Simulation summary

Formula	Space group	Case	Method	Result	experiment
Pt1 W1	Pmma	-	Meep, on r2SCAN+rVV10	wire grid polarizer contrast ratio at 248 nm 33.4 dB; wire grid polarizer transmission (248 nm) 53 %	-
Ruddlesden-Popper rubidium tetrachlorocadmate	-	-	r2SCAN+rVV10	density 3.27 g/cm^3; energy relative to competing phases 15 meV/atom; E_coh per atom 3.11 eV/atom	-
Mg1 Ni3 O4 (100) surface	Pm-3m	-	r²SCAN	surface energy σ 1.14 J m-2	-
scheelite yttrium lithium fluoride	-	temperature: 300	Boltzmann equation in r2SCAN	r2SCAN direction-averaged lattice thermal conductivity κL at room temperature 5.6 W/m-K; lowest principal lattice thermal conductivity at room temperature from the phonon Boltzmann equation with r2SCAN force constants 5.08 W/m-K; κL anisotropy (max/min) at room temperature from the r²SCAN phonon BTE 1.33; r2SCAN Boltzmann-equation mean phonon linewidth relative to frequency at room temperature 2.10 %; relative coherence contribution to the lattice thermal conductivity at room temperature (BTE, r2SCAN) 9.00 %	thermal conductivity = 6 W/(m K) (single crystal)
Co1 Cr4 Mg1 O8	F-43m	-	r2SCAN+U	modulus of elasticity in shear 76 GPa; modulus of elasticity in tension 202 GPa	-
Co2 Ni2 Pt1	I4/mmm	-	r²SCAN	site magnetic moment (max.) 2.08 μB; spontaneous magnetization 1.13 T; magnitude of the spin polarization at the Fermi level 55 %; energetic preference for ferromagnetism over the lowest-lying alternative ordering 24 meV per magnetic atom	-
Au2 Cs1 (110) surface	Pmma	-	r2SCAN+rVV10	workfunction 2.90 eV	-
ZnAlSbTe	R3m	-	r2SCAN+rVV10	formation energy from the elements -0.38 eV/atom	-